Experiment gives La2O3 (A-type hexagonal, P-3m1) a bulk modulus of 113 GPa. With DFT (r2SCAN), we obtain for La$_{2}$O$_{3}$ (lanthanum sesquioxide) (C2/m, no. 12) a bulk modulus of 78 GPa.
With DFT (r2SCAN), we obtain for Sc$_{2}$Ge$_{2}$O$_{7}$ (scandium digermanate) (Fd$\bar{3}$m, no. 227) a total (electronic + ionic) dielectric constant of 28.3.
With DFT (r2SCAN), we obtain for Ga$_{3}$F$_{8}$ (Immm, no. 71) a r2SCAN-calculated ε$_{inf}$ of 2.11.
With DFT (r2SCAN), we obtain for FeSi-type osmium monosilicide a magnetization M of 0.00 μ_B/atom.
Calculations on the (011) K$_{2}$MgHg$_{2}$S$_{4}$ surface (Ibam, no. 72) with r2SCAN+rVV10 yield an IP of 5.77 eV.
Calculations on the (001) Sc$_{2}$HfN$_{3}$ surface (I4/mmm, no. 139) with DFT (r2SCAN) yield a surface formation energy of 1.53 J m⁻².
With r2SCAN+rVV10, we obtain for Na2Sr3O4 (R-3m) a bulk modulus of 82 GPa.
Calculations on the (010) Ba$_{3}$SnS$_{5}$ surface (Pnma, no. 62) with DFT (r2SCAN) yield a surface formation energy of 0.32 J m⁻².
Calculations on Sr$_{12}$BiTa$_{7}$O$_{32}$ (P1, no. 1) with hybrid DFT (HSE06) yield a calculated band gap of 3.68 eV.
With r2SCAN+rVV10, we obtain for GaAlS3 (P-3m1) a bulk modulus of 42 GPa.
Calculations on HfTi$_{2}$O$_{6}$ (I4$_{1}$/amd, no. 141) with r2SCAN+rVV10 yield a formation energy from the elements of -3.49 eV per atom.
With r2SCAN+rVV10, we obtain for the (010) surface of Li3Ba3Lu2ScO9 (C2221) a semilocal IP of 2.44 eV and a semilocal EA of -0.79 eV.